Task: estimate the r2SCAN result for missing O atom with H added, near the boundary of amorphous SiO2 on amorphous InGaZnO4 (a-InGaZnO4 side of interface 2, d = 6.3 Å) (remark: one site in one model; one charge is only metastable; the glass itself may hold the carrier; the passivant doesn't stay bonded at the defect; an unsure charge correction; the same calculation in HSE06 missed its lab check).
Answer: ε(+3/+1) − E_VBM, a-InGaZnO4 1.87 eV